Calculations on WSnO4 [Pnna] (+2.25% biaxial strain in the (100) plane, other dimensions held) with DD-RSH-CAM (remark: doubtful: the cell may not be fully relaxed) yield a calculated band gap of 3.04 eV. Experiment gives unstrained WSnO4 (α (orthorhombic), Pnna) a band gap of 1.7 eV (indirect, approximate).
With r²SCAN, we obtain for the Ta-Ni-Ir compound Ta<sub>4</sub>NiIr<sub>7</sub> [C2/m] (+2% equibiaxial strain in (001), other strain components zero) a calculated band gap of 0.00 eV.
Calculations on AlGa2P2Sb [Cm] (-1% biaxial strain in the (100) plane) with LDA yield a calculated band gap of 0.66 eV.
Calculations on AlGeO3 [P-31m] with DD-PBE0+SOC yield a calculated band gap of 6.25 eV.